DFT results

formula  functional  remark  log10 k_HPL at 100 °C (k in cm³/molecule/s)  log10 k_HPL at 200 °C (k in cm³/molecule/s)  log10 k_HPL at 300 °C (k in cm³/molecule/s)  log10 k_HPL at 400 °C (k in cm³/molecule/s)
the gas-phase abstraction SiH4 + O → SiH3 + OH  transition-state theory with Eckart tunneling on ωB97M-V//ωB97X-D3(BJ)  a structure keeps a stray imaginary mode  -11.3  -11.1  -10.9  -10.8
gas-phase ligand exchange Rh(CH2CHCHCH2)Cp + AlCl3 → Rh(CH2CHCHCH2)Cl + AlCpCl2  transition-state theory with Eckart tunneling on ωB97M-V//ωB97X-D3(BJ)  not checked against measurements; in ωB97M-V at 300 °C it's limited by the products' separation, so only an upper bound; overstated, as the saddle lies below the reactants  -28.7  -24.3  -21.5  -19.5
the gas-phase protolysis InF3 + HCOOH → In(HCOO)F2 + HF  transition-state theory with Eckart tunneling on PBE0-D3(BJ)//ωB97X-D3(BJ)  the same calculation in ωB97M-V missed its lab check on rates; in ωB97M-V at 300 °C it's limited by collisions, so only an upper bound; overstated, as the saddle lies below the reactants  -9.4  -9.4  -9.3  -9.3
protolysis reaction TaCl₅(g) + (CH₃)₃CNH₂(g) → Ta((CH₃)₃CNH)Cl₄(g) + HCl(g)  transition-state theory with Eckart tunneling on PW6B95-D3(BJ)//ωB97X-D3(BJ)  the same calculation in ωB97M-V missed its lab check on rates  -19.7  -18.7  -18.1  -17.6